strontium magnesium copper arsenide Sr2MgCu3As4 (P-4m2, no. 115), P_As defect (site 2 of 3), 1 of 16 replaced / DFT (PBEsol) / DOS within ~0.4 eV of E_F: 0.169 states/eV per atom
ordered In0.375Al0.625P0.75Sb0.25 (Cm, no. 8), neutral V_In defect (site 1 of 3), calculated in a cell of 48 atoms / hybrid DFT (HSE06) / DOS within ~0.4 eV of E_F: 0.150 states/eV per atom
IrSn2 intermetallic (Fm-3m, no. 225) / r2SCAN+rVV10 / DOS within ~0.4 eV of E_F: 0.403 states/eV per atom
Ir8Ag5Rh intermetallic (Amm2, no. 38) / BEEF-vdW / DOS within ~0.4 eV of E_F: 0.923 states/eV per atom
ordered Ge2.5Si2.5C (P1, no. 1), P_Si defect (site 5 of 5), 1 of 10 replaced / DFT (r2SCAN) / DOS within ~0.4 eV of E_F: 0.208 states/eV per atom
TiPtSTe3 (P3m1) / HSE06+D3(BJ) / DOS within ~0.4 eV of E_F: 0.379 states/eV per atom / spin polarization near E_F: 29.88 % / maximum local spin moment: 0.143 μ_B
Ir3B2 (Fdd2), neutral Ir-on-B antisite, 30-atom cell / DFT (PBEsol) / DOS within ~0.4 eV of E_F: 0.572 states/eV per atom
Sr3Fe2GaO9 (P-3m1) / hybrid DFT (HSE06) / DOS within ~0.4 eV of E_F: 0.096 states/eV per atom / spin polarization near E_F: 95.25 % / maximum local spin moment: 3.326 μ_B
tin germanide SnGe11 (C222, no. 21), neutral V_Ge defect (site 5 of 5), calculated in a cell of 24 atoms / GFN1-xTB (tight binding) / DOS within ~0.4 eV of E_F: 0.341 states/eV per atom
Ag2MoBr6, sheet / DFT (LDA) / DOS within ~0.4 eV of E_F: 0.488 states/eV per atom / spin polarization near E_F: 71.92 % / maximum local spin moment: 1.828 μ_B
Sn2AsTe (R-3m), Se substituting for Te, 1 in 7 / DFT (r2SCAN) / DOS within ~0.4 eV of E_F: 0.438 states/eV per atom
niobium nickel silicide NbNi2Si2 (I4/mmm, no. 139) / DFT (PBEsol) / DOS within ~0.4 eV of E_F: 0.580 states/eV per atom
ZrPd2 intermetallic (I4/mmm, no. 139), neutral C_i defect, calculated in a cell of 27 atoms / DFT (PBEsol) / DOS within ~0.4 eV of E_F: 0.502 states/eV per atom
tantalum aluminum carbide Ta3AlC2 (P63/mmc, no. 194) / BEEF-vdW / DOS within ~0.4 eV of E_F: 0.194 states/eV per atom
Ta4NbN5 (Cm) / DFT (r2SCAN) / DOS within ~0.4 eV of E_F: 0.054 states/eV per atom
ordered Sr0.5Ca0.5Pt3Ga2 (P6/mmm, no. 191) / HSE12+SOC (remark: doubtful) / DOS within ~0.4 eV of E_F: 0.182 states/eV per atom
PtSeTe (C2/m, no. 12) / r2SCAN+D3(BJ) / DOS within ~0.4 eV of E_F: 0.320 states/eV per atom
Mo4Al3 intermetallic (I4/mmm, no. 139), neutral V_Mo defect (next to 5 Al and 9 Mo), calculated in a cell of 35 atoms / hybrid DFT (HSE06) / DOS within ~0.4 eV of E_F: 0.350 states/eV per atom
magnesium lanthanum nickel arsenide MgLaNi2As2 (C2/m, no. 12), Cd_Mg defect, 1 of 4 replaced / DFT (PBEsol) / DOS within ~0.4 eV of E_F: 0.493 states/eV per atom
Ti3Pd5 intermetallic (P4/mmm, no. 123) / MS-B86bl / DOS within ~0.4 eV of E_F: 0.680 states/eV per atom
BaPtAl6 intermetallic (P4/mmm, no. 123), neutral Al_i defect, calculated in a cell of 32 atoms / DFT (r2SCAN) / DOS within ~0.4 eV of E_F: 0.294 states/eV per atom
hafnium ruthenium germanide HfRuGe (Cc, no. 9), Bi_Ge defect (next to 3 Hf and 6 Ru), 1 of 12 replaced / hybrid DFT (HSE06) / DOS within ~0.4 eV of E_F: 0.233 states/eV per atom
TiCo6Al5 intermetallic (Cmmm, no. 65), neutral Co_Al defect (site 1 of 3), calculated in a cell of 36 atoms / hybrid DFT (HSE06) / DOS within ~0.4 eV of E_F: 0.304 states/eV per atom / spin polarization near E_F: -2.23 % / total spin moment per cell: 13.78 μ_B / maximum local spin moment: 2.291 μ_B
MgMoPt6 intermetallic (P4/mmm, no. 123), Al_Mg defect, 1 of 4 replaced / DFT (r2SCAN) / DOS within ~0.4 eV of E_F: 0.668 states/eV per atom